First-principles data

At the HSE06+SOC level, In0.625Ga0.375As0.6875P0.3125/In0.375Al0.625As on InP(001) shows an electron barrier from In0.625Ga0.375As0.6875P0.3125 into In0.375Al0.625As of 0.609 eV, a hole barrier from In0.625Ga0.375As0.6875P0.3125 into In0.375Al0.625As of 0.192 eV, a calculated bandgap of In0.625Ga0.375As0.6875P0.3125 of 0.810 eV and a calculated bandgap of In0.375Al0.625As of 1.611 eV.